Computed values

When the Ba2ErRuO6 (311) surface (Fm-3m) is calculated with r2SCAN (remark: may be polar), the surface energy γ is 1.4 J m-2.
We ran r2SCAN on the (0001) surface of Y3GaN2 (P63/mmc) and found that its surface energy γ is 1.6 J m-2.